DFT results

Zn3Cu2Ba2 (C2/m, #12) | r²SCAN | electronic density of states at the Fermi level N(EF) 0.58 per eV per atom